Computed values

VSbO5 (space group C2/c), (11-1) surface / r2SCAN+rVV10 (remark: may be polar) / γ$_{surf}$: 1.08 J m-2
Br$_{3}$InSn (21-31) surface (space group R3c) / r2SCAN+rVV10 / γ$_{surf}$: 0.18 J m-2